DFT results

formula  space group  case  functional  remark  tungsten-183 isotropic HFCC [MHz]
monoclinic hafnium oxide  P2_1/c, monoclinic  W–Si defect pair (WHf–SiHf), charge -2, spin 1, about C1 symmetry, nucleus: W with 6 O at 2.02 to 2.24 Å, part of the defect and with the most spin  PBEsol on HSE06 geometries  transition-metal guests' couplings missed their lab check; may be spin-contaminated; much of the isotropic part may be the PAW potential's error; the PAW potential made test molecules' isotropic parts too large; the orbital term is left out, and may be large; the isotropic part lacks core polarization  -139